First-principles data

Within hybrid DFT (HSE06), an interfacial Si vacancy (V_Si) at SiO₂/Si(001), model 3 (site with 4 bonded Si neighbours, 2.1 Å into Si from interface 1) (remark: one site in one model; shallow levels aren't counted; the defect moves or rebonds away from this site; includes a wider rearrangement of the stack; its rebonding leaves an atom further out short of a bond) is found to have a charge state of lowest formation energy with EF at the silicon valence band edge of 1 e and a charge state of lowest formation energy at the Si conduction band minimum of -1 e.

Within DFT (r2SCAN), an N vacancy with added H near the Si₃N₄/Si(001) interface (0.3 Å into the a-Si₃N₄ from interface 1) (remark: one site in one model; shallow levels aren't counted; the passivant doesn't stay bonded at the defect; the defect moves or rebonds away from this site; includes a wider rearrangement of the stack; its depth differs with its charge) is found to have a charge state of lowest formation energy with EF at the silicon valence band edge of 2 e and a charge state of lowest formation energy at the Si conduction band minimum of 0.00 e.

V_Si near the interface of HfO₂-capped SiO₂ on Si(110) (4.4 Å into the Si from interface 4, the lower (110) face of Si against SiO2, at a site bonded to 4 Si) was studied in HISS (remark: one site in one model; shallow levels aren't counted; a nearby site is lower; a lower state of another sort isn't counted; a broken-symmetry spin state), where its charge state of lowest formation energy with EF at the silicon valence band edge equals 1 e and its charge state of lowest formation energy at the Si conduction band minimum equals -1 e.

Within DFT (r2SCAN), interstitial H near the Si₂N₂O/Si(001) interface (0.1 Å from interface 2 in a-Si₂N₂O, bonded to 1 N for q = +1 and to 1 Si for q = -1) (remark: one site in one model; shallow levels aren't counted; its depth differs with its charge) is found to have a charge state of lowest formation energy with EF at the silicon valence band edge of 1 e and a charge state of lowest formation energy at the Si conduction band minimum of -1 e.